Q: What does r2SCAN+rVV10 with HSE06 band edges give for the rhombohedral copper gallium oxide (01-12)/cubic silicon(100) heterojunction?
A: The hole barrier from CuGaO2 into Si is -1.10 eV and the electron barrier from Si into CuGaO2 is 0.224 eV.

Task: estimate the r2SCAN meta-GGA result for Y5Ge3 (P63/mcm).
Answer: volume per atom 25.2 Å^3/atom

Task: estimate the r2SCAN meta-GGA result for BaCd/a-HfO2 (remark: a learned potential made the glass; this method failed a lab check: effective work function on HfO₂).
Answer: effective gate work function φ_m,eff 3.18 eV

Task: estimate the r2SCAN+rVV10 with HSE06 band edges result for the monoclinic alumina(100)/rhombohedral cesium oxide (10-14) heterojunction.
Answer: hole barrier from Al2O3 into Cs2O -2.98 eV and electron barrier from Cs2O into Al2O3 1.39 eV

Q: What does r2SCAN+rVV10 give for rhombohedral barium titanate (11-20)/tetragonal CdZnTe2(100) [zincblende (110)]?
A: The interface separation energy is 0.622 J m⁻², the d_min (film–substrate) is 1.92 Å and the interface dipole is -0.555 eV.

Q: What does r2SCAN+rVV10 give for monolayer In2Se3-oct stacked on monolayer molybdenum disulfide?
A: The areal binding energy is 15.4 meV Å⁻², the interlayer distance d is 3.41 Å and the interface dipole is 0.0815 eV.

Q: What does r2SCAN with HSE06 band edges give for an Y3Ge5/SiGe(001) Schottky junction?
A: The φ_Bn is 0.300 eV and the φ_Bp is 0.734 eV.

Q: What does r2SCAN+rVV10 with HSE06 band edges give for the trigonal Ba5Nb4O15(0001)/rhombohedral molybdenum disulfide (0001) heterojunction?
A: The hole barrier from Ba5Nb4O15 into MoS2 is 0.110 eV and the electron barrier from MoS2 into Ba5Nb4O15 is 2.80 eV.